Computed values

At the r2SCAN level, Ru<sub>2</sub>PtAg (space group Cm) shows a lattice constant a of 4.737 Å, a unit-cell parameter b of 2.735 Å and a c of 9.321 Å.
At the r2SCAN level, Sb<sub>S</sub> (next to 3 Cd and 1 Hg) in Cd<sub>5</sub>HgS<sub>2</sub>Se<sub>4</sub> (space group P3) (25% Sb) shows a lattice constant a of 7.454 Å, a c of 7.106 Å, an average bond length at the dopant site (4 nearest neighbors) of 2.743 Å and a volume change per atom of 2.619 %.